DFT results

We ran r2SCAN+U on LiMn3O6 [P1, triclinic] and found that its density is 4.71 g/cm³ and its E_hull (compound itself excluded from the hull) is 20 meV/atom.